DFT results

NbIrSi (Pnma)
functional: BLYP
density of states within about 0.4 eV of the Fermi level: 0.409 states/eV per atom

InGa6N4As3 (R3m, rhombohedral), +1% (0001) biaxial strain
functional: hybrid DFT (HSE06)
density of states within about 0.4 eV of the Fermi level: 0.069 states/eV per atom
energy relative to the unstrained cell: 2.185 meV/atom
mean in-plane stress, positive in tension: 2.113 GPa

Mo3Si5C8 (P3m1, trigonal)
functional: mBEEF
density of states within about 0.4 eV of the Fermi level: 0.328 states/eV per atom

ZrNbC (P-3m1, trigonal), at 10 GPa
functional: MN12-SX
density of states within about 0.4 eV of the Fermi level: 0.426 states/eV per atom

C10H6Br2AgI4N2 (P-1, triclinic), at 1 GPa
functional: r2SCAN+D3(BJ)-ATM+SOC
remark: doubtful: the average over energy may be far from the value at the Fermi level itself, and can even change the other way
density of states within about 0.4 eV of the Fermi level: 0.116 states/eV per atom

KHf2PbSe6 (C2/c)
functional: SG4
density of states within about 0.4 eV of the Fermi level: 0.329 states/eV per atom

C12H12Br4CuN2 (P-1, triclinic), at 4 GPa
functional: N12
density of states within about 0.4 eV of the Fermi level: 0.079 states/eV per atom

Co6LiZnGa4 (I4/mmm, tetragonal), -0.5% (100) biaxial strain
functional: DFT-LDA
density of states within about 0.4 eV of the Fermi level: 0.938 states/eV per atom

TiWAl10 (P312, trigonal)
functional: SCAN+rVV10
density of states within about 0.4 eV of the Fermi level: 0.345 states/eV per atom
spin polarisation near the Fermi level: -30.76 %

W3MoCu2Al10 (P4/mmm, tetragonal)
functional: MVS
density of states within about 0.4 eV of the Fermi level: 0.109 states/eV per atom

Nb6Mo5Ti (Immm, orthorhombic)
functional: SOGGA11
density of states within about 0.4 eV of the Fermi level: 0.890 states/eV per atom

CrPt12Zn3 (P4/mmm, tetragonal), -1.5% biaxial (001) strain at constant perpendicular cell length
functional: hybrid DFT (HSE06)
density of states within about 0.4 eV of the Fermi level: 0.567 states/eV per atom
spin polarisation near the Fermi level: 4.47 %
largest spin moment on one atom: 3.037 μB
energy relative to the unstrained cell: 10.99 meV/atom
mean in-plane stress, positive in tension: -8.428 GPa

Ba3Nb2TiO9 (P-3m1, trigonal), at 10 GPa
functional: DFT (r2SCAN)
density of states within about 0.4 eV of the Fermi level: 0.223 states/eV per atom

Fe8GaN4 (I4/m)
functional: DFT (PBEsol)
density of states within about 0.4 eV of the Fermi level: 0.986 states/eV per atom
spin polarisation near the Fermi level: -27.39 %
largest spin moment on one atom: 1.367 μB

RbFeCl3 (Pm-3m)
functional: LDA+U
remark: doubtful: the average over energy may be far from the value at the Fermi level itself, and can even change the other way
density of states within about 0.4 eV of the Fermi level: 0.821 states/eV per atom

Au3InSb2 (Cmcm), +2% uniaxial strain along [100], other dimensions held
functional: hybrid DFT (HSE06)
density of states within about 0.4 eV of the Fermi level: 0.315 states/eV per atom

Ta3Tl2S6 (R32, rhombohedral)
functional: OFR2
density of states within about 0.4 eV of the Fermi level: 0.277 states/eV per atom

Fe3B (triiron boride) (I-42m, tetragonal), +1.5% (001) biaxial strain
functional: HISS
density of states within about 0.4 eV of the Fermi level: 0.244 states/eV per atom
spin polarisation near the Fermi level: -28.98 %
largest spin moment on one atom: 3.023 μB

Ga5Al3N5As3 (Pm, monoclinic)
functional: DFT (r2SCAN)
density of states within about 0.4 eV of the Fermi level: 0.114 states/eV per atom

Ir2NiCuAl2 (P4mm), -3.6% uniaxial strain along [110]
functional: OFR2
density of states within about 0.4 eV of the Fermi level: 0.553 states/eV per atom

Ba2Pd3As3 (Immm, orthorhombic)
functional: HSE12s
density of states within about 0.4 eV of the Fermi level: 0.265 states/eV per atom

Cr4AlGa (P4/nmm, tetragonal)
functional: DFT (PBEsol)
density of states within about 0.4 eV of the Fermi level: 0.775 states/eV per atom
shear modulus (Hill average): 105.7 GPa
Young's modulus (Hill average): 270.6 GPa
elastic constant C11: 361.1 GPa
elastic constant C12: 138.7 GPa
elastic constant C13: 138.7 GPa

MgNi2 (Pnma)
functional: hybrid DFT (HSE06)
density of states within about 0.4 eV of the Fermi level: 0.482 states/eV per atom

ZrPt4S7Se3 (P3m1, trigonal), +1.6% (0001) biaxial strain
functional: rev-vdW-DF2
density of states within about 0.4 eV of the Fermi level: 0.175 states/eV per atom
energy relative to the unstrained cell: 5.859 meV/atom
mean in-plane stress, positive in tension: 3.009 GPa